r²SCAN+rVV10 run on a free-standing (011) film of 8 cation layers cut from polar orthorhombic (Pca21) Hf0.5Zr0.5O2, polar axis c, Hf and Zr in alternate planes, at +3% biaxial strain, with 1 × (OH⁻ added on the positive face and H⁺ added on the negative face) per 40 Å² cell (remark: not checked against measurements) finished: mean cation q_Bader (cation layer 7 from the +P face) = 2.68 e, mean cation q_Bader (cation layer 8 from the +P face) = 2.61 e
r²SCAN+rVV10 run on a free-standing (011) film of 7 cation layers cut from monoclinic (P21/c) HfO2, bare (remark: not checked against measurements) finished: layer-averaged cation Bader charge (cation layer 7, numbered from the side with the higher vacuum level) = 2.58 e